DFT results

| Crystal | Symmetry | System | Method | Remark | Result | measured |
|---|---|---|---|---|---|---|
| triclinic Bi2F11NO | P1 | - | r2SCAN+rVV10 | - | formation energy per atom -1.7 eV per atom | - |
| hexagonal Cu3Ga2O6Sc | P6_3/mcm | - | r2SCAN+U | with a line 96% as strong at 377 cm⁻¹ | frequency of the most intense Raman mode above 50 cm⁻¹ 526 cm^-1 | - |
| orthorhombic BiLa2O2 | Cmce | temperature: 300, bands: hse06, doping: 20 | Boltzmann transport with scattering in proportion to the density of states (r2SCAN's bands fitted to HSE06's, with spin-orbit coupling) | - | Seebeck coefficient at 300 K and an electron concentration of 10²⁰ cm⁻³ with a scattering rate proportional to the density of states -170 uV/K; S (p = 10²⁰ cm⁻³, T = 300 K, τ⁻¹ ∝ DOS) 147 uV/K | - |
| tetragonal BiOPt(1 1 1) surface | P4/nmm | - | DFT (r2SCAN) | perhaps lowered by a distortion | specific surface energy 0.3 J/m^2 | - |
| rhombohedral B12Ta5 | R-3m | - | DFT (r2SCAN) | - | atomic volume 9 A^3/atom | - |
| rock-salt AsSc | Fm-3m | - | Meep, on r2SCAN | - | WGP ER (λ = 365 nm) 30.0 dB; wire-grid transmittance T at λ = 365 nm 65 % | - |
| MnPd2 | Immm | compare: structure | PBEsol against the same structure relaxed again | - | ΔE (PBEsol) with respect to the trial's reported lower-lying structure 33 meV/atom | - |
| NiCoMn2O6 | R3 | - | r2SCAN+U | - | bulk modulus 200 GPa | - |
| orthorhombic CoNaO4Pt | Pnma | - | DFT (r2SCAN) | - | bulk modulus 164 GPa | - |
| MnGe3O8 | Cmmm | - | hybrid DFT (HSE06) | - | calculated smallest direct band-gap energy E_g,dir 3.33 eV; calculated E_g^SOC 3.16 eV; ρ_calc 6.00 g/cm^3; energy above the convex hull of competing phases 2 meV/atom | - |
| Lu3HfTe4 | Pm-3m | - | r2SCAN+rVV10 | - | net magnetization 0.0 μB/atom | - |
| triclinic Bi5MoO18Ti3Y(-1 1 2) surface | P1 | - | DFT (r2SCAN) | - | specific surface energy 0.8 J/m^2 | - |
| tetragonal Li2NiSi | P4_2/mmc | - | DFT (r2SCAN) | - | formation energy per atom -0.3 eV per atom | - |
| orthorhombic GeHgKRb | Ama2 | - | r2SCAN+rVV10 | - | formation energy per atom -0.2 eV per atom | - |
| cubic Li3Rh | Fm-3m | - | r2SCAN, intrinsic part, bands filled at 300 K | - | spin-Hall conductivity (SHC) at the r²SCAN level 539 ħ/e S/cm; SHC for spin along the spin-current direction (r2SCAN) 0 ħ/e S/cm | - |
| tetragonal BaF4La2Se2(1 1 0) surface | I4/mmm | - | DFT (r2SCAN) | may be polar | specific surface energy 1.2 J/m^2 | - |
| tetragonal GeSi5Ti10 | I422 | - | DFT (r2SCAN) | - | net magnetization 0.0 μB/atom | - |
| MgZnO2 | P4/nmm | - | DFT (r2SCAN) | - | bulk modulus 179 GPa | - |
| cubic LiO4V2 | Fd-3m | - | DFT (r2SCAN) | - | bulk modulus 151 GPa | - |
| (NO)F·4HF | Cc | - | hybrid DFT (HSE06) | - | calculated energy gap 5.8 eV | - |
| trigonal Bi4PbSe | P3m1 | - | r2SCAN+rVV10 | - | shear modulus μ 18 GPa; Young's modulus 45 GPa | - |
| cubic KO3Ta | Pm-3m | - | DD-RSH-CAM with spin-orbit coupling | - | calculated energy gap 4.5 eV | band gap = 3.5 eV (perovskite, approximate) |
| Zr6Ta2O17 | Ima2 | - | DFT (r2SCAN) | - | net magnetization 0.0 μB/atom | - |
| diopside (CaMgO6Si2) | - | - | DFT (r2SCAN) | - | net magnetization 0.0 μB/atom | - |